DFT results

Calculations on Pd2Cu3Au (space group #123) with r²SCAN yield a mean net atomic charge of Pd from Bader analysis of -0.26 e, a mean net atomic charge of Cu from Bader analysis of 0.29 e and a mean net atomic charge of Au from Bader analysis of -0.35 e. With r²SCAN, we obtain for TiCuZn (space group #187) a minimum Cu–Zn interatomic distance of 2.46 Å and a distance between nearest titanium atoms of 2.62 Å. Calculations on Ba2Pd4Ge3As (space group P-4m2) with r²SCAN yield a σ_abs/V for a small spherical nanoparticle in water at λ = 400–700 nm of 30 μm²/μm³ and a σ_abs/V for a small spherical nanoparticle in water at λ = 700–1350 nm of 4.8 μm²/μm³. With r²SCAN, we obtain for Ti3Mn2Rh (space group #123) a mean atoms-in-molecules (AIM) basin volume for Ti of 9.8 Å^3, a mean atoms-in-molecules (AIM) basin volume for Mn of 16.4 Å^3 and a mean atoms-in-molecules (AIM) basin volume for Rh of 19.8 Å^3. With r²SCAN, we obtain for Pd3PtZn (space group #15) a real part ε1 of the complex permittivity for 633 nm light of -12 and an imaginary part of the dielectric function at 633 nm of 23. With r²SCAN, we obtain for Ag2W2O7 (space group C2/m) a CBM effective mass of 1.90 m₀. Calculations on Ba4PtHgI2 (space group #10) with r²SCAN+rVV10 yield a formation energy of -1.19 eV per atom. Calculations on CoTiSe4 (space group #10) with r²SCAN+rVV10 yield a mean net atomic charge of Co from Bader analysis of 0.57 e, a mean net atomic charge of Ti from Bader analysis of 1.68 e and a mean net atomic charge of Se from Bader analysis of -0.56 e. Calculations on SmCo2Ge2 (space group #139) with r²SCAN (remark: metallic, and in good metals electrons carry most of the heat) yield a κe at 300 K (Wiedemann–Franz, PBEsol) of 42 W/(m K), a Pugh ratio (K/G) of 1.61, a longitudinal sound velocity of 5.06 km s⁻¹, a shear wave velocity of 2.95 km s⁻¹, a mean sound velocity vm of 3.27 km s⁻¹, a T_Debye of 384 K and a lower limit of lattice thermal conductivity of 0.95 W/(m K). Calculations on YbBe2Si2 (space group #129) with r²SCAN yield a real part ε1 of the complex permittivity for 633 nm light of 1.5 and an imaginary part of the dielectric function at 633 nm of 21. Calculations on BaCuV2O7 (space group Pnma) with HSE yield a computed lowest direct bandgap of 3.97 eV. With r²SCAN, we obtain for Ca2As2O7 (space group P-1) a mean net atomic charge of Ca from Bader analysis of 1.66 e, a mean net atomic charge of As from Bader analysis of 2.83 e and a mean net atomic charge of O from Bader analysis of -1.28 e. Calculations on C18H10Br2N2O4 (space group #14) with r²SCAN+rVV10 yield an energy separation ΔE to the next valence band of 0.00 eV. With r²SCAN, we obtain for HoNi4B (space group #191) a maximum ρλ over the transport axes of 25.4 ×10⁻¹⁶ Ω m². Calculations on CaCu2GaF8 (space group C2/m) with r²SCAN+U yield a maximum ρλ over the transport axes of 421 ×10⁻¹⁶ Ω m² and a current spin polarisation P of -100 %. With r²SCAN, we obtain for CmB4O8 (space group #15) a formation energy of -2.65 eV per atom. With r²SCAN, we obtain for NiAsP (space group #14) a maximum ρλ over the transport axes of 27.6 ×10⁻¹⁶ Ω m². Calculations on TlPu2F8 (space group #12) with r²SCAN+U yield a total magnetic moment per atom of 0.82 μ_B/atom. With HSE, we obtain for La2NiPdSb2 (space group #187) a computed energy gap of 0.00 eV. Calculations on Sc2NiCu (space group #123) with r²SCAN yield a σ_abs/V for a small spherical nanoparticle in water at λ = 400–700 nm of 24 μm²/μm³ and a σ_abs/V for a small spherical nanoparticle in water at λ = 700–1350 nm of 10 μm²/μm³. Calculations on TlAgHgF6 (space group P42nm) with r²SCAN yield a plasma frequency of 0.53 eV, an rms band velocity at the Fermi level of 1.65 ×10⁵ m/s and an electrical resistivity times electron MFP of 444 ×10⁻¹⁶ Ω m². With r²SCAN, we obtain for GaAl2P3 (space group #9) an energy separation ΔE to the next valence band of 0.00 eV. With r²SCAN, we obtain for YNi2GaSi (space group #129) a mean atoms-in-molecules (AIM) basin volume for Y of 14.5 Å^3, a mean atoms-in-molecules (AIM) basin volume for Ni of 15.3 Å^3, a mean atoms-in-molecules (AIM) basin volume for Ga of 15.7 Å^3 and a mean atoms-in-molecules (AIM) basin volume for Si of 15.5 Å^3. Calculations on C11H5F4NO (space group P-1) with r²SCAN+rVV10 yield a magnitude of CQ(N) of 2.95 MHz and a max. NQR freq. (N) of 2.46 MHz. With r²SCAN, we obtain for Co6Sn4B (space group #194) a minimum Co–B interatomic distance of 1.94 Å and a minimum Co–Sn interatomic distance of 2.59 Å. With r²SCAN shifted to the HSE06 gap, we obtain for Ca5As3F (space group #140) an index of refraction at 589 nm for light polarized perpendicular to the c-axis of 3.53 and a refractive index at 589 nm for light polarized along c of 3.52. With r²SCAN, we obtain for CeMg2Si2-type BaPd2As2 a g(EF) of 0.25 per eV per atom. Calculations on Y2Cu4InGa3 (space group P-4m2) with r²SCAN yield a mean net atomic charge of Y from Bader analysis of 1.73 e, a mean net atomic charge of Cu from Bader analysis of -0.61 e, a mean net atomic charge of In from Bader analysis of -0.06 e and a mean net atomic charge of Ga from Bader analysis of -0.33 e. With r²SCAN, we obtain for ZnAl2B28 (space group #1) an energy above hull (E_hull) of 0.0 meV atom⁻¹, an atomization energy per atom of 5.91 eV per atom and a density ρ of 2.89 g/cm3. Calculations on La6Pt4Bi (space group #63) with r²SCAN yield a N(EF) including spin-orbit coupling of 0.57 per eV per atom. Calculations on γ-NiB4O7 with r²SCAN+U yield an energy above hull (E_hull) of 0.0 meV atom⁻¹ and a density ρ of 3.89 g/cm3. With r²SCAN, we obtain for Zr6PTe2 (space group #189) a computed energy gap of 0.00 eV.